Simulation summary

formula  symmetry  case  method  remark  solution energy of Fe relative to bulk Fe and bulk Rh [eV]
RhAl (rhodium aluminide)  No. 221  substitutional Fe on the Rh site  optB86b-vdW on r²SCAN geometries  not checked against measurements  1.21